formula; system; theory; remark; ω_harm (lowest mode of the band) [cm^-1]; maximum harmonic wavenumber among the band's modes [cm^-1]
OH-terminated α-cristobalite SiO2(101) with 4.9 single Si-OH groups per nm²; "band of the Si-O stretch of OH bonded to Si (mixed with the motion of the slab's own bonds; bend of OH bonded to Si; the lower in wavenumber of 2 such; 2 modes per cell) at the reacting site after the step O-Hf(C5H5)2Cl* + H2O → O-Hf(C5H5)2(OH)* + HCl (earlier: HfCp2Cl2 binds at O-H and loses Cl as HCl), 1.6 nm² cell"; r2SCAN+rVV10; "such values missed their lab check in r2SCAN+rVV10; the product may have lower forms"; 902; 930